{"compound": "L12 MnNi3", "system": "uniaxial [001] strain of +2%, laterally clamped", "method": "MEAM (force field)", "strain energy per atom [meV atom⁻¹]": 3.244, "uniaxial stress σ (positive in tension) [GPa]": 4.527}
{"compound": "Zn4S2SeTe", "space_group": "Cm", "system": "on the lattice of Sn4S2SeTe", "method": "r2SCAN", "lowest zone-center optical phonon frequency (negative if imaginary) [cm⁻¹]": 37.56}
{"compound": "alpha′-Ag3In", "space_group": "Pm-3m", "system": "uniaxial strain ε = +0.5% along [111]", "method": "r2SCAN", "remark": "doubtful: the k-mesh, or the interpolation on it, may be too coarse", "lowest zone-center optical phonon frequency (negative if imaginary) [cm⁻¹]": 88.83}
{"compound": "Mg2Zn2SeTe3", "space_group": "P-4m2", "system": "+0.75% shear strain between [100] and [001]", "method": "PBEsol", "calculated band gap [eV]": 1.6}
{"compound": "Ti3WPd2", "space_group": "Cmmm", "system": "at 4.5 GPa", "method": "r2SCAN", "atomic volume [Å3/atom]": 15}
{"compound": "BaTe", "space_group": "Pm-3m", "system": "-1.5% biaxial strain in the (001) plane", "method": "PBEsol on HSE06 bands + SOC", "electron mobility (directional average, 300 K) [cm² V⁻¹ s⁻¹]": 61.70, "mean mobility of electrons parallel to the strained plane at room temperature [cm² V⁻¹ s⁻¹]": 51.83, "out-of-plane electron mobility at room temperature under in-plane strain [cm² V⁻¹ s⁻¹]": 81.43, "hole mobility μh at room temperature (averaged over directions) [cm² V⁻¹ s⁻¹]": 64.38, "⟨μh⟩ in the strained plane (300 K) [cm² V⁻¹ s⁻¹]": 77.94, "component of the hole mobility tensor normal to the strained plane at room temperature [cm² V⁻¹ s⁻¹]": 37.25}
{"compound": "Cs2CaI4 (cesium calcium iodide)", "space_group": "I4/mmm", "system": "under biaxial strain of -0.8% in the (001) plane", "method": "MS2", "calculated band gap [eV]": 4.2}
{"compound": "ordered CuIn0.5Al0.5O2", "space_group": "P2/m", "method": "LDA", "hole conductivity effective mass (directional harmonic mean) [m0]": 1.109, "Voigt–Reuss–Hill shear modulus [GPa]": 57.88, "isotropic Young's modulus in the Voigt–Reuss–Hill (VRH) scheme [GPa]": 155.9, "Poisson's ratio (Hill)": 0.347, "aggregate compressional wave velocity VP [km/s]": 6.385}